## hydroxylated α-cristobalite SiO$_{2}$(101) (single silanols, 4.9 OH/nm²), V atom (in C4H13N2OV; bonded to 2 N and O, and to O of the surface) of the adsorbed product of the step O-V(NMe2)3* + H2O → O-V(NMe2)2(OH)* + HNMe2 (earlier: V(NMe2)4 binds at O-H and loses NMe2 as HNMe2), surface coverage 0.61 nm⁻²
r2SCAN on r2SCAN+rVV10 geometries results
remark: the product may have lower forms; less sure, as electrons probably drifted into a level that the hole pulls down
Bader charge on core-ionised V, counting the hole's positive charge: 1.71 e
spin moment on the vanadium atom in the core-hole final state: 1.89 Bohr magnetons
adsorbate's uptake of Bader electrons in response to core ionisation (overstates the charge transfer): 0.24